Computed values

Crystal  Space group  System  Theory  Remark  Result
beta-Si3N4  -  titanium interstitial defect, net magnetization 3 μB (q = +1), 2 μB (q = 0)  DD-r2SCAN  one charge is never the lowest (negative U); the carrier changes its orbital on the way; from an extrapolated curve; such barriers missed their lab check, and real ones can be far lower  classical activation energy for electron capture at charge +1, from the CC diagram 0.10 eV
4H-SiC  #186  platinum interstitial defect, net magnetization 1 μB (q = +1), 0 μB (q = 0)  DD-r2SCAN  from an extrapolated curve; such barriers missed their lab check, and real ones can be far lower  classical thermal barrier for hole capture from the 1D configuration-coordinate model, starting charge state 0 0.92 eV